Calculated properties

Q: What does LAK on r2SCAN geometries give for an O atom (bonded to 2 In and 1 Ga; 2.10 Å from the defect) at interstitial H (charge -1; as a hydroxyl; nearest metals Ga at 2.5 Å, Ga at 2.5 Å, Ga at 2.8 Å, In at 2.8 Å and In at 3.0 Å) in amorphous mixed oxide of indium, gallium and zinc in the atomic proportions 1:2:1 (remark: such values missed their lab check; a learned potential made the glass; it may ionize in a larger cell; metals trap two of the electrons, and in HSE06 such forms are almost never as stable as charge +1; includes a lasting rearrangement of the glass; the sign means little, as η is near 1)?
A: The quadrupole coupling C_Q of ¹⁷O is -4.62 MHz.

Q: What does rev-vdW-DF2 give for the band of the torsion of OH bonded to Hf (one mode per cell) at the reacting site before the step Hf-O-H* + AlMe3 → Hf-O-AlMe2* + CH4 (earlier: HfCl4 binds at O-H and loses Cl as HCl, then H2O replaces the grafted group's Cl with OH, releasing HCl (three times)) on low-cristobalite SiO2(101) (single-silanol coverage: 4.9 nm⁻²) (1.6 nm² surface cell) (remark: such values missed their lab check in r2SCAN+rVV10; less sure, as it couples to atoms that were held)?
A: The harmonic wavenumber is 419 cm-1.

Task: estimate the RPBE//r2SCAN+rVV10 result for the reaction O-H* + TiCl4 → O-TiCl3* + HCl (first ligand exchange) on amorphous Al2O3 with 7.2 OH/nm² (1.11 nm² supercell) (remark: not checked against measurements; one patch of a glass that a learned potential made).
Answer: adsorption energy before reaction (negative if bound) 0.39 eV

Task: estimate the LAK on r2SCAN geometries result for an O atom (neighbours Zn at 1.92 Å (which has 4 O), Zn at 1.98 Å (4 O), In at 2.12 Å (5 O), In at 2.53 Å (5 O); 2.38 Å from the defect) at an O vacancy with one H 4.1 Å away (charge -1; as H on metal; the missing O was bonded to 2 In and 2 Zn; the metals nearest to the vacant site are Zn at 1.6 Å, In at 1.8 Å, In at 2.5 Å, In at 3.1 Å and Zn at 3.3 Å) in indium zinc oxide (amorphous, 1 In per 1 Zn) (remark: such values missed their lab check; a learned potential made the glass; metals trap two of the electrons, and in HSE06 such forms are almost never as stable as charge +1).
Answer: quadrupole coupling C_Q of ¹⁷O 2.68 MHz and field-gradient asymmetry η 0.53

Task: estimate the HSE06 result for Hf incorporated on the Y sublattice complexed with H at an interstitial site (Hf_Y–H_i) in cubic Y2O3 (charge +1, spin 1/2, on the Y site with 6 O at a mean 2.28 Å, about C1 symmetry, nucleus: O with 4 Y at 2.26 to 2.33 Å and 1 H at 2.42 Å, 2.42 Å from the atom with the most spin) (remark: this charge is never the stable one).
Answer: isotropic ¹⁷O hyperfine coupling a -20.9 MHz, axial ¹⁷O hyperfine coupling b (A∥ = a + 2b) -13.8 MHz, quadrupole coupling eQVzz/h of ¹⁷O -1.26 MHz, field-gradient asymmetry η 0.54, net spin on the atom (in its Voronoi cell) 0.080 electrons and net s spin on the atom (in its PAW sphere) 0.003 electrons

Q: What does r2SCAN+rVV10 on rev-vdW-DF2 geometries give for an ordered monolayer of the carboxylic acid C19H38O2 (R-COOH → RCOO* + ½ H2, R = octadecyl) on clean rhenium (0001) surface (remark: this kind of calculation missed its lab check)?
A: The packing density with the lowest energy per molecule (out of 3.81, 4.36 and 5.08) is 3.81 molecules/nm².

Task: estimate the r2SCAN+rVV10 result for the band of the N-H stretch of weakly hydrogen-bonded NH bonded to two Si (one mode per cell) at the reacting site after the step Ru(chd)(CO)3 → Ru(chd)(CO)2* + CO (chd = 1,3-cyclohexadiene) on β-Si3N4(0001) (NH2: 6.0 nm⁻², NH: 6.0 nm⁻²) (1.5 nm² surface cell) (remark: such values missed their lab check in r2SCAN+rVV10; the product may have lower forms).
Answer: harmonic wavenumber 3457 cm-1 and harmonic wavenumber with D in place of H 2525 cm-1

Task: estimate the DD-r2SCAN result for Ag incorporated on the Al sublattice (Ag_Al) in w-AlN (spin state with total moment 3 μB for defect charge +1 and 2 μB for defect charge 0).
Answer: mass-weighted displacement ΔQ between the charge states (+1/0) 1.06 amu^½ Å and largest displacement of an atom between the charge states (+1/0) 0.07 Å